DFT results

Formula; Space group; Case; Functional; Remark; Heat of formation [eV atom⁻¹]; lab value
sodium lanthanum tin oxide NaLaSn2O6; I-42m; -; SevenNet-l3i5 (machine-learned potential); -; -2.1; -
Ge1 O3 Ti1; Amm2; -; MS2; doubtful: it includes the strain energy of another functional's geometry; -2.2; -
Ge1 Mg1 Te3; Pm; -; DFT (LDA); doubtful: it includes the strain energy of another functional's geometry; -0.2; -
beta-LaSc3B4O12; R32; -; SevenNet-l3i5 (machine-learned potential); -; -3.1; -
BaV2P4O14; P-1; -; PBE+U; -; -2.9; -
lithium calcium manganese fluoride LiCaMnF6; Cc; -; PBE+U; -; -3.4; -
lithium titanium tungsten oxide Li2TiWO6; Pmm2; -; DFT-r2SCAN; doubtful: it includes the strain energy of another functional's geometry; -2.5; -
Ca2GaSi; Amm2; -; PET-OMAD-S (machine-learned potential); -; -0.6; -
HfZr4VN6; Pm; -; DFT-r2SCAN; doubtful: it includes the strain energy of another functional's geometry; -1.8; -
Br1 I1 Rb2; P4/mmm; -; DFT-PBE; -; -1.7; -
zirconium titanium nitride ZrTi5N6; C2/m; -; DFT-PBE; -; -1.7; -
Ge1 O4 Si1; P-6m2; -; SevenNet-l3i5+D3(BJ) (machine-learned potential); -; -2.1; -
Hf2 O8 Si1 Zr1; Pmm2; -; DFT-PBE; -; -3.0; -
rock-salt tin(II) selenide; Fm-3m; -; DFT (LDA); -; -0.4; SnSe (Pnma): formation enthalpy -88.7 kJ/mol (298.15 K)
iridium cobalt silicide IrCo3Si4; R3; -; RPBE; doubtful: it includes the strain energy of another functional's geometry; -0.5; -
SnPdS2; Imma; -; DFT-PBEsol; -; -0.4; -
S1 Se3 Ti2; P3m1; -; PET-OMAD-S (machine-learned potential); doubtful: it includes the strain energy of another functional's geometry; -1.2; -
magnesium tin mercury oxide Mg2SnHgO4; R3m; -; DFT-r2SCAN; doubtful: it includes the strain energy of another functional's geometry; -1.8; -
Sc2InGaN4; P4/mmm; -; SevenNet-0 (machine-learned potential); -; -0.9; -
potassium gold bromide KAu2Br3; Cmcm; -; DFT-PBE; -; -0.7; -
V3AsP; P4/m; -; DFT-PBE; -; -0.7; -
Mo4InSe8; F-43m; -; DFT-PBEsol; -; -0.6; -
bismuth gallium oxide BiGaO3; P63/mmc; -; vdW-DF2; -; -1.5; -
Ca3AsBr3; Pm-3m; -; PET-MAD-S 1.6 (machine-learned potential); -; -2.1; -
RuNiCuAl3; Amm2; -; AM05; -; -0.6; -
silver tantalum niobium oxide Ag2TaNbO6; P4/m; -; MACE-MPA-0 (machine-learned potential); -; -2.0; -
ScAlN2; I41/amd; -; DFT-PBEsol; -; -1.6; -
zirconium oxide Zr8O13; R-3; -; AM05; doubtful: it includes the strain energy of another functional's geometry; -3.1; -
iron cobalt boride FeCoB2; P21/m; -; MACE-MPA-0 (machine-learned potential); -; -0.4; -
Ge7 Sn1; Cm; -; DFT-PBEsol; -; 0.0; -
zirconium diselenide; -; 2D form; SevenNet-0 (machine-learned potential); -; -1.3; -
BeIn2P2S; P-6m2; -; DFT-r2SCAN; -; -0.2; -